Simulation summary

[HSE06 hybrid DFT] KN3H (P1): net magnetization = 0.0 μB per atom
[r2SCAN meta-GGA] TbZrSe2 (R-3m) (remark: 4f moments left out): net magnetization = 0.0 μB per atom